{"compound": "tetragonal CsCo2P2", "space_group": "I4/mmm", "method": "r2SCAN meta-GGA", "remark": "the magnetic order is undecided", "maximum on-site magnetic moment [μ_B]": 0.30, "magnetic polarization J [T]": 0.00, "magnitude of the spin polarization at the Fermi level [%]": 0.0, "ferromagnetic stabilization energy relative to the lowest competing magnetic order [meV per magnetic atom]": -0.8}
{"compound": "orthorhombic CrSCl", "space_group": "Pmmn", "method": "r2SCAN+rVV10", "remark": "the magnetic order is undecided", "maximum on-site magnetic moment [μ_B]": 2.76, "magnetic polarization J [T]": 0.58, "ferromagnetic stabilization energy relative to the lowest competing magnetic order [meV per magnetic atom]": 0.0}
{"compound": "tetragonal LiY2Zn2", "space_group": "P4/mbm", "method": "r2SCAN meta-GGA", "maximum on-site magnetic moment [μ_B]": 0.04, "magnetic polarization J [T]": 0.03, "magnitude of the spin polarization at the Fermi level [%]": 19, "ferromagnetic stabilization energy relative to the lowest competing magnetic order [meV per magnetic atom]": 7}
{"compound": "B2 FeCo", "experimental value": "ordered moment = 2.9 μB (for Fe, ordered alloy, neutron diffraction and magnetometer), saturation magnetisation = 2.433 T (wairauite)", "method": "r2SCAN meta-GGA", "maximum on-site magnetic moment [μ_B]": 3.09, "magnetic polarization J [T]": 2.46, "magnitude of the spin polarization at the Fermi level [%]": 18, "ferromagnetic stabilization energy relative to the lowest competing magnetic order [meV per magnetic atom]": 339}